Simulation summary

## SnGeO4 (P21/c), (010) surface, 4.7 Å film
GGA-PBE results
surface energy γ: 0.85 J/m^2

## BaCuNiAs₂ (I4̄m2, No. 119), (100) facet, 8.4 Å thin film
LDA results
remark: doubtful: it includes the strain energy of another functional's geometry
surface energy γ: 0.86 J/m^2

## L10 FePt (P4/mmm), (101) surface, 4.4 Å film
GGA-PBEsol results
surface energy γ: 2.09 J/m^2

## TiRuO₄ (Cmmm, No. 65), (010) facet, 6.7 Å thin film
PET-OMat-S (machine-learned potential) results
surface energy γ: 0.45 J/m^2

## BaAgO2 (Cmcm), (001) surface, 6.6 Å film
GGA-PBE results
surface energy γ: 0.57 J/m^2

## AuGaPAs (R3m, No. 160), (112̄0) facet, 7.8 Å thin film
r²SCAN results
remark: doubtful: it includes the strain energy of another functional's geometry
surface energy γ: 0.47 J/m^2

## RuPdSi4 (R-3m), (11-20) surface, 8.1 Å film
PET-OMat-S (machine-learned potential) results
surface energy γ: 1.10 J/m^2

## HfPtSi₂ (Pmc2₁, No. 26), (010) facet, 6.8 Å thin film
GGA-PBEsol results
surface energy γ: 2.66 J/m^2